Computed values

Calculations on Si: the Si(001) surface with 1 B and 2 Ga added, structure a37ada with DFT (r2SCAN) yield an E_rel (start = 0) of -0.51 eV.